Simulation summary

reaction Ru(EtCp)2* → Ru(cyclo[C(CH2CH2)CHCHCHCH])(EtCp)* + H* on Ru(10-11)
functional: rev-vdW-DF2
remark: this method missed its lab check
transition-state energy relative to the adsorbed reactant: 0.77 eV
energy of the activated complex relative to the reactant in the gas phase: -0.89 eV

the reaction CH3NH2* → CH3* + NH2* on Mo(111)
functional: RPBE//rev-vdW-DF2
transition-state energy relative to the adsorbed reactant: 1.76 eV
energy of the activated complex relative to the reactant in the gas phase: 1.04 eV